Computed values

With r2SCAN+SOC, we obtain for a neutral Cu monovacancy (V_Cu) (site 2 of 2) in trigonal Cu2GeSe3 in P31m, No. 157 (36-atom supercell, referenced to the pure elements) (remark: doubtful: it includes the strain energy of another functional's geometry) a formation energy E_f of 0.33 eV.
Calculations on a neutral Ga vacancy in ScZn2Ga in P4/mmm (32-atom cell, from the pure elements) with PET-OMat-S (machine-learned potential) yield a formation energy E_f of 1.55 eV.
Calculations on a neutral C vacancy (site 2 of 6) in WMoSi4C6 in P3m1 (48-atom cell, from the pure elements) with r2SCAN yield a formation energy E_f of 2.30 eV.
Calculations on a neutral O monovacancy (V_O) (next to 1 Co, 2 Cr and 1 Fe) in orthorhombic cobalt chromium iron oxide (CoCrFeO4) in Imma, No. 74 (28-atom supercell, referenced to the pure elements) with r2SCAN (remark: not the ground state) yield a formation energy E_f of 5.07 eV.